Calculated properties

gaseous [(CuI)2]⁻, doublet, rearranged, anion of: copper monoiodide dimer by ωB97X-D3(BJ) → least positive Hirshfeld charge at a single Cu center -0.21 e, highest q_Hirshfeld among the Cu atoms 0.09 e, least positive Hirshfeld charge at a single I center -0.51 e, highest q_Hirshfeld among the I atoms -0.37 e, minimum Hirshfeld atomic spin population ρ_s(Cu) 0.08, highest Hirshfeld spin population among the copper atoms 0.80